First-principles data

* gaseous c-C4H7F⁺, doublet, cation of: fluorocyclobutane: ωB97X-D3(BJ) Hirshfeld charge on the F atom 0.03 e, Hirshfeld charge on the CH group 0.30 e, least positive Hirshfeld charge on one CH2 group 0.17 e, most positive Hirshfeld charge on one CH2 group 0.30 e, Hirshfeld spin population on the F atom 0.10, Hirshfeld spin population on the CH group 0.28
* gaseous CH3CHF⁻, singlet, anion of: 1-fluoroethyl radical: ωB97X-D3(BJ) Hirshfeld charge on the F atom -0.28 e, Hirshfeld charge on the CH group -0.48 e, Hirshfeld charge on the CH3 group -0.24 e
* gaseous CH2=CF⁻, singlet, anion of: 1-fluorovinyl radical: ωB97X-D3(BJ) Hirshfeld charge on the F atom -0.24 e, Hirshfeld charge on the C atom that bears no H -0.41 e, Hirshfeld charge on the CH2 group -0.35 e